[GGA-PBEsol] SnMn3 in Fm-3m, uniaxially strained by -1.5% along [001] (remark: not the ground state): net magnetic moment = 1.71 μB per atom
[GFN1-xTB (tight binding)] Pt7Sn in Fm-3m: shear modulus (Hill average) = 16.83 GPa, Young's modulus (Hill average) = 49.15 GPa, elastic constant C11 = 235.5 GPa, elastic constant C12 = 189.6 GPa, elastic constant C44 = 13.66 GPa, Poisson's ratio (Hill average) = 0.460
[rSCAN] NiAg in Pmma (remark: doubtful: it includes the strain energy of another functional's geometry): formation energy = 0.33 eV per atom
[r²SCAN] BaCu3O4 in Cmmm, +1.5% uniaxial strain along [001]: longest distance from Ba to its first shell of neighbours = 2.824 Å, mean transverse strain = -0.128 %
[HSE] SnPb2SrTe3S in Pm, uniaxially strained by -1% along [100]: mean electron effective mass = 0.31 electron masses
[GGA-PBEsol] Al2CdO4 in P2_1/m, +1% equibiaxial strain in (001): mean electron effective mass = 0.34 electron masses
[MACE-MPA-0 (machine-learned potential)] WIr in Cmmm, +3% shear strain between [001] and [100]: energy relative to the unstrained cell = 7.071 meV/atom, shear stress = 4.902 GPa
[LDA] Nb4CrMoB4 in P4/m, on the lattice of Nb4CrFeB4: density of states within about 0.2 eV of the Fermi level = 0.323 states/eV per atom
[TASK] CsSbN2 in Fd-3m: onset of strong absorption (10 per μm) = 2.831 eV, reflectance at 589 nm = 15.41 %, refractive index at 589 nm = 2.273, extinction coefficient at 589 nm = 0.188, refractive index at 193 nm = 1.879, extinction coefficient at 193 nm = 0.446
[rev-vdW-DF2] SnTe2 in P6_3mc, (0001) biaxial strain, ε∥ = -3%, ε⊥ = 0: energy relative to the unstrained cell = 17.94 meV/atom, mean in-plane stress, positive in tension = -3.238 GPa
[r²SCAN] IrGdCa2 in Cmcm: density of states within about 0.2 eV of the Fermi level = 0.594 states/eV per atom, spin polarisation near the Fermi level = 17.70 %, largest spin moment on one atom = 7.074 μB
[PET-MAD-S 1.6 (machine-learned potential)] AuPd2Ta in R-3m: elastic constant C44 = 37.65 GPa, Poisson's ratio (Hill average) = 0.397, longitudinal speed of sound in a polycrystal = 3.527 km/s, transverse speed of sound in a polycrystal = 1.457 km/s, elastic Debye temperature = 193.1 K